Computed values

When Ga2CuAuO4 (P-6m2) is calculated with MACE-MPA-0+D3(BJ) (machine-learned potential), the B0 is 136 GPa.
When MoK3O3F3 (R3) is calculated with PBEsol, the B0 is 34 GPa.
We ran SevenNet-l3i5+D3(BJ) (machine-learned potential) on GaSeF (Pnnm) and found that its B0 is 28 GPa.
We ran PBEsol on CmCl3 (P63/m) and found that its B0 is 40 GPa.
When BiInMg (F-43m) is calculated with PBEsol, the B0 is 40 GPa.
When Ca4Pb6As6O24BrCl (P-3) is calculated with MACE-MPA-0 (machine-learned potential), the B0 is 58 GPa.
When Y3GaO (Cmcm) is calculated with PBEsol, the B0 is 85 GPa.
We ran PBEsol on In3S4 (Fd-3m) and found that its B0 is 62 GPa.
When Cu2ZnIn2SeS4 (Cm) is calculated with PBEsol, the B0 is 73 GPa.
We ran HSE06 on Y3PSb2 (Fmmm) and found that its B0 is 70 GPa.
When Pd2Co5 (C2/m) is calculated with PET-OMat-S (machine-learned potential), the B0 is 160 GPa.
We ran PBEsol on Ti3MnPd4 (P4/mmm) and found that its B0 is 186 GPa.
We ran PBEsol on Co7Pd4Ni3 (P3m1) and found that its B0 is 222 GPa.
When Pd3NbZr4 (P4/mmm) is calculated with PET-MAD-S 1.6 (machine-learned potential), the B0 is 112 GPa.
We ran PET-MAD-S 1.6 (machine-learned potential) on Ta3Ge2 (P4/mbm) and found that its B0 is 176 GPa.
When Y8As3Te4S (R-3m) is calculated with HSE06, the B0 is 73 GPa.